At the r²SCAN+rVV10 level, the band of the symmetric Si-C stretch of CH3 bonded to Si (one mode per cell) at the reacting site after the step O-H* + SiMe2(NMe2)2 → O-SiMe2(NMe2)* + HNMe2 on surface-hydroxylated α-Al2O3(0001) with bridge-bonded OH at an areal density of 15.3 nm⁻² (1.4 nm² per periodic cell) (remark: such values missed their lab check in r2SCAN+rVV10; the product may have lower forms) shows a harmonic wavenumber of 682 cm-1 and a harmonic wavenumber with D in place of H of 603 cm-1.